{"compound": "CdAl4SbP3Se", "space_group": "Pm", "method": "r²SCAN", "remark": "doubtful", "electron effective mass [m_0]": 0.37}
{"compound": "FeIr4Zn", "system": "(110) thin film, thickness of about 8 Å, with substitution of the outermost Fe by Mn", "method": "BEEF-vdW", "workfunction [eV]": 5.3}
{"compound": "L10 FeNi", "space_group": "P4/mmm", "method": "MACE-MPA-0 (machine-learned potential)", "bulk modulus B [GPa]": 180}
{"compound": "MgSc6Cu5", "space_group": "Cmmm", "method": "GGA-PBEsol", "average DOS within approximately ±0.4 eV of the Fermi level [states/eV per atom]": 0.885, "Voigt–Reuss–Hill shear modulus [GPa]": 36.18, "VRH-averaged elastic modulus E [GPa]": 95.28, "ν (Hill average)": 0.317, "polycrystalline longitudinal sound velocity [km s⁻¹]": 5.256, "transverse acoustic velocity vT in polycrystalline form [km s⁻¹]": 2.723}
{"compound": "Ca4BiTe2Br (100) surface", "space_group": "I4/mmm", "system": "film 9.4 angstroms in thickness", "method": "r2SCAN+D3(BJ)-ATM+SOC", "remark": "doubtful: it includes the strain energy of another functional's geometry", "surface energy γ [J m-2]": 0.5}
{"compound": "MgHgTe2", "space_group": "I-42d", "system": "(110) surface, 13.7 Å film", "method": "rVV10", "theoretical Eg^dir [eV]": 1.142}
{"compound": "Sc3Sb2Te", "space_group": "P6_3/mmc", "method": "r2SCAN+SOC", "average DOS within approximately ±0.4 eV of the Fermi level [states/eV per atom]": 0.407}
{"compound": "Ta2MoMn", "space_group": "P4/mmm", "system": "(110) surface, 6.6 Å film", "method": "r²SCAN", "magnetic moment per atom [μ_B/atom]": 0.5}